According to PBE, Al2Ga2NAs3 (C2) has a mh* (harmonic average over directions) of 0.124 m_e and an energy of mixing ΔE_mix (reference states: Ga4NAs3 and Al4NAs3, both in space group I-42m) of -1.486 meV/atom.

At the PBE level, BaCaZnN2 (Cmcm) shows a mh* (harmonic average over directions) of 0.872 m_e and a highest Gamma-point phonon wavenumber of the calculated cell of 659.2 cm^-1.

According to PBEsol, BaPbHf2O6 (P4/mmm) (remark: doubtful) has a mh* (harmonic average over directions) of 0.558 m_e.

According to r2SCAN+D3(BJ)-ATM, NbMoReS6 (Cm) has a mh* (harmonic average over directions) of 0.887 m_e, a G_VRH of 36.04 GPa, a VRH Young's modulus of 88.43 GPa and a ν (Hill average) of 0.227.